Calculated properties

[r2SCAN+rVV10] trigonal Ba2Pd (P-3m1, No. 164): shear modulus = 5.7 GPa, tensile modulus = 14.9 GPa
[r2SCAN meta-GGA] WAl (P4/nmm): formation energy from the elements = -0.12 eV per atom
[r2SCAN meta-GGA] tetragonal ScMgSbTe (P4/mmm, No. 123): formation energy from the elements = -1.00 eV per atom
[r2SCAN+rVV10] pyrochlore yttrium hafnate, (111) facet (remark: may be polar): specific surface energy = 1.79 J/m2
[r2SCAN meta-GGA] orthorhombic Sc2Nb3Si4 (Pnma, No. 62): formation energy from the elements = -0.87 eV per atom
[r2SCAN meta-GGA] CaLu2O4 (Fd-3m), (311) surface: specific surface energy = 1.45 J/m2
[r2SCAN meta-GGA] monoclinic SrGa4O7 (C2/c, No. 15): K0 = 102 GPa
[r2SCAN meta-GGA] monoclinic Cu2GeO3 (Cc, No. 9): shear modulus = 24 GPa, tensile modulus = 65 GPa
[r2SCAN meta-GGA] tetragonal NiCu4Zn4 (I4/mmm, No. 139), (301) facet, slab: large: energy of hydrogen adsorption with the regularized-restored SCAN (r²SCAN) functional = -0.38 eV, energy of sulfur adsorption with the regularized-restored SCAN (r²SCAN) functional = -1.39 eV, difference in adsorption energies (H minus S) at the r²SCAN level = 1.01 eV
[r2SCAN+U] monoclinic Sc7IrMo8O32 (P2, No. 3): max. atomic moment = 0.53 μB, saturation magnetic polarisation Js = 0.00 T, energy advantage of parallel spin alignment over the best alternative arrangement = -3 meV per magnetic atom
[a learned potential] W4Al (I4/m): lowest two-atom swap energy from a machine-learned potential (MLIP-relaxed cells, no DFT relaxation) = 0.33 eV, machine-learned potential energy difference, lowest competing ordering minus the given structure, in cells relaxed by that potential and not by DFT (smallest cells, or any size if clearly below that structure) = -29 meV/atom
[r2SCAN, against HSE06's band edges] monoclinic Ac2TiO5 (P2_1/c, No. 14), vacancy on the oxygen sublattice: acceptor ionization energy = 4.86 eV
[r2SCAN+rVV10] WO2F2 (P-1), (001) surface: ionization potential = 9.90 eV
[r2SCAN meta-GGA] orthorhombic nitinol (Pnma, No. 62): formation energy from the elements = -0.40 eV per atom [measured: TiNi (phase not stated): formation enthalpy -67.8 kJ/mol]
[a fit to the RPA's screening (on r2SCAN's bands)] AgAlSiTe4 (I-4): inverse screening length = 1.17 Å⁻¹
[r2SCAN meta-GGA] Ta2Ge3 (I4/mmm): computed Eg = 0.00 eV
[r2SCAN+D4] monoclinic germanium monosulfide (P2_1/m, No. 11): net spin moment = 0.00 Bohr magnetons per atom
[r2SCAN+rVV10] monoclinic CaSiS3 (C2/c, No. 15): mass density = 2.42 g/cm3, energy relative to competing phases = 60 meV/atom, E_coh per atom = 4.66 eV per atom
[r2SCAN+U+rVV10] triclinic Fe5O6 (P1, No. 1): K0 = 139 GPa
[r2SCAN meta-GGA] Sr2Ta2O7 (Cmc21): self-trapping energy EST of a hole = 0.74 eV, self-trapped hole (STH) level above Ev = 2.38 eV
[r2SCAN+rVV10] rock-salt barium telluride (Fm-3m, No. 225), (100) facet: specific surface energy = 0.38 J/m2
[r2SCAN meta-GGA] Ni2Pt3 (R-3m): shear modulus = 95 GPa, tensile modulus = 251 GPa
[DFT (PBEsol)] Ti2TaO2N (Amm2): volume per atom = 10.4 Å3/atom
[r2SCAN+rVV10] rhombohedral NaBiTeSe (R3m, No. 160), neutral vacancy on the bismuth sublattice: ΔM_tot per vacancy = 1 μB
[r2SCAN meta-GGA] tetragonal Mo2GeB2 (I-4m2, No. 119): shear modulus = 128 GPa, tensile modulus = 319 GPa
[r2SCAN meta-GGA] tetragonal LaReOsSi2 (I-4m2, No. 119): shear modulus = 59 GPa, tensile modulus = 155 GPa
[r2SCAN+rVV10] orthorhombic NaGaSe2 (Pna2_1, No. 33): net spin moment = 0.00 Bohr magnetons per atom
[r2SCAN meta-GGA] monoclinic Mg6Pt5Zn (P2/m, No. 10): formation energy from the elements = -0.80 eV per atom
[HSE06+D3] hexagonal Ga3W2S7 (P-6, No. 174): formation energy from the elements = -0.81 eV per atom
[r2SCAN meta-GGA] hexagonal RbSc3Zr4B12O2 (P-6m2, No. 187): formation energy from the elements = -1.27 eV per atom
[r2SCAN meta-GGA] orthorhombic VAsO4 (Cmcm, No. 63), (100) facet: specific surface energy = 0.24 J/m2
[r2SCAN+rVV10] trigonal TcGaAl (P3_212, No. 153): formation energy from the elements = -0.38 eV per atom